## nickel monosilicide in Pnma, orthorhombic, off-center B_Ni
PBEsol + defect scattering theory results
remark: not checked against measurements
residual resistivity in the dilute limit (averaged over directions): 30.0 μΩ cm per at.%

## clean Mo(110), Co atom (in C5H5Co; bonded to 5 C, and to 4 Mo of the surface) of the adsorbed product of the step Co(C5H5)(CO)* → Co(C5H5)* + CO* (earlier: CoCp(CO)2 dissociates at its bond to CO), adsorbate coverage of 0.89 per nm²
r²SCAN+rVV10 results
remark: the product may have lower forms
shortest bond length Co-C: 2.08 Å
longest bond length Co-C: 2.10 Å
shortest bond length Co-Mo (to the surface): 2.34 Å
longest bond length Co-Mo (to the surface): 2.85 Å
height above the adsorbate-free surface's top heavy atom: 1.8 Å

## the aqueous cleavage of the Si-C bond of SiF3-CH3 (a cluster model of a low-k organosilicate) by HF2⁻, 1 further explicit water, etchant at 1 mol/L, an alternative to the lowest path found, associative path
r²SCAN-D4/SMD//B3LYP-D4 results
remark: this method missed its lab check; with so few waters the separated reactants lie too high, so the etchant seems too reactive
Gibbs energy barrier at 25 °C (largest rise from the reactants or any minimum reached first): 110.7 kJ/mol

## bare, unpassivated (001) surface of the monoclinic polymorph of HfO<sub>2</sub>, C atom (bonded to 3 H and O) of intact adsorbed MeOH, adsorbate coverage of 0.95 per nm²
HSE06 ΔSCF on r²SCAN+rVV10 geometries results
remark: its lab check passed, but had no case like this; the surface is metastable, as it has a lower form; at best metastable, as a reacted form is lower
core-level C 1s binding energy (from the vacuum level of the adsorbate-free surface, calibrated to one measured line): 292.58 eV

## gaseous CoCl(OH), name: chloro(hydroxo)cobalt
CCSD(T)//ωB97X-D3(BJ) results
remark: not checked against measurements; spin-contaminated
vertical electron affinity: 1.71 eV
adiabatic electron affinity: 1.86 eV
anion vertical detachment energy: 2.12 eV

## amorphous TiO2 with 4.1 OH per nm², reaction O-H* + Hf(NMe2)4 → O-Hf(NMe2)3* + HNMe2 (Hf(NMe2)4 = tetrakis(dimethylamido)hafnium), 1.46 nm² cell, gas at 10 Pa
transition-state theory on rev-vdW-DF2//r²SCAN+rVV10 results
remark: this method missed its lab check on sticking probabilities; one patch of a glass that a learned potential made
Arrhenius activation energy of the reaction from the adsorbed state (250 °C): 0.18 eV
log10 of the rate constant of the reaction from the adsorbed state in s⁻¹ (250 °C): 13.0
log10 of the reverse rate constant in s⁻¹ (250 °C): 3.5
log10 of the reaction probability per collision (250 °C): 0.0

## hydroxylated wz-ZnO(0001) (5.6 μ-OH nm⁻²), C atom (in C2H3O2; bonded to 3 H and C) of reacted acetic acid (split into C2H3O2 (on Zn) and H (on O)), adsorbate coverage of 0.92 per nm²
HSE06 ΔSCF on r²SCAN+rVV10 geometries results
remark: the slab has an unscreened polarization field; the slab's own field lowers the top's lines by roughly 0.2 eV against the substrate's; other products may be lower
core-level C 1s binding energy (from the vacuum level of the adsorbate-free surface, calibrated to one measured line): 289.09 eV

## α-quartz silicon(IV) oxide in P3<sub>2</sub>21, trigonal, Te replacing O (Te<sub>O</sub>), lowest-energy configuration for each charge state
DD-r²SCAN results
remark: not checked against measurements
relaxation volume (charge 0): 54.5 Å³
slope of the formation energy with tensile biaxial strain in the (001) plane (charge 0): -232 meV/%
slope of the formation energy with tensile strain under uniaxial stress along [100] (charge 0, minimum over orientations): -146 meV/%
slope of the formation energy with tensile strain under uniaxial stress along [100] (charge 0, maximum over orientations): -66 meV/%

## gaseous LiCl, name: lithium chloride
r²SCAN-D4//ωB97X-D3(BJ) results
remark: this method's mean absolute error is over its lab check's limit
adiabatic electron affinity: 0.62 eV

## gas-phase conversion of IrF<sub>6</sub> to IrF<sub>5</sub>I via protonolysis by HI with release of HF
ωB97X-D3(BJ) results
transition-state entropy at 298 K and 1 bar (relative to the separated reactants, quartet path, step 1 of 2): -103.7 J/(mol K)
zero-point contribution to the transition-state enthalpy (relative to the separated reactants, quartet path, step 1 of 2): 0.3 kJ/mol

## thermal ALD of NiAl on Al/Ni-terminated NiAl(110) from Ni(iPr-dad)2, then AlH3(N(CH3)3), doses: 10 Pa for 2 s then 100 Pa for 10 s, with 5 s purges, iPr-dad: 1,4-diisopropyl-1,4-diazabutadiene
a mean-field microkinetic model on optB88-vdW//rev-vdW-DF2 (worse than guessing on published processes) results
remark: this model missed its lab check; the model has no sink for the precursor's carbon, so any that stays limits growth; the cycles deposit an excess of the co-reactant's metal, off the film's composition, with solid AlN favoured; the co-reactant alone keeps depositing its own metal
net Al growth per cycle (100 °C): 1e+06 atoms/nm²
net Ni growth per cycle (100 °C): 1.0 atoms/nm²
net Al growth per cycle (400 °C): 1.1e+07 atoms/nm²
net Ni growth per cycle (400 °C): 0.83 atoms/nm²

## clean α-Al<sub>2</sub>O<sub>3</sub>(0001), surface Al atom (bonded to 3 O, and to O of the adsorbate; 0.5 Å above the adsorbate-free surface's top heavy atom) beside reacted acetylacetone (enol) (split into C5H7O2 (on Al) and H (on O)), adsorbate coverage of 0.73 per nm²
r²SCAN ΔSCF on r²SCAN+rVV10 geometries results
remark: its calibration, in a metal, may not carry over; other products may be lower
core-level Al 2p3/2 binding energy (from the vacuum level of the adsorbate-free surface, calibrated to one measured line): 79.18 eV

## (2×1)-reconstructed Si(100) surface with each dimer atom capped by a single H, band of the antisymmetric C-H stretch of CH3 bonded to O (the lower in wavenumber of 2 such; 2 modes per cell) at the reacting site after the step Si-H* + Si(nPr)(OMe)3 → Si-Si(nPr)(OMe)2* + MeOH, cell covering 1.2 square nanometres
r²SCAN+rVV10 results
remark: not checked against measurements; this method's intensities are noisy on Si and Ge, and weak ones by twofold or more; the product may have lower forms
infrared intensity (per cell, field normal to the surface): 6.7 km/mol

## a-InGaZnO<sub>4</sub> at a low density of 5.53 g/cm³, O atom (neighbours Ga at 1.83 Å (which has 4 O), Zn at 2.05 Å (5 O), Zn at 2.20 Å (5 O), In at 2.27 Å (6 O); 3.55 Å from the defect) at an O vacancy (charge +2; the missing O was bonded to 1 In, 2 Ga and 1 Zn; nearest metals In at 2.4 Å, Ga at 2.5 Å, Zn at 2.5 Å, Ga at 2.7 Å and Ga at 3.3 Å), broadening width 1 eV, energies corrected to reproduce the experimental peak in ZnO
r²SCAN with a full core hole results
remark: not checked against measurements; a learned potential made the glass
peak cross-section of the O K-edge absorption (1st of 3 peaks): 1.12 Mb
peak cross-section of the O K-edge absorption (2nd of 3 peaks): 0.74 Mb
peak cross-section of the O K-edge absorption (3rd of 3 peaks): 0.57 Mb

## the reaction H2O* + Cl* → HCl* + OH* on Si-terminated TaSi2(10-12)
rev-vdW-DF2 results
remark: not checked against measurements
reaction energy (each species adsorbed separately): 0.42 eV

## 5-layer stack of WSe2 in AbA BcB CaC AcA CbC stacking, stacking sequence read from the bottom up, capital letters denote anions
rev-vdW-DF2 results
remark: not checked against measurements
valence band maximum relative to the vacuum above: -5.151 eV
conduction band minimum relative to the vacuum above: -4.111 eV